PBEsol, with the gap widened to HSE06's gives ZnIn2GeP4 (I-42m) (carriers: electrons) a high-frequency dielectric constant with the band gap corrected to the HSE06 value of 9.8 and a static dielectric constant with the band gap corrected to the HSE06 value of 12.4.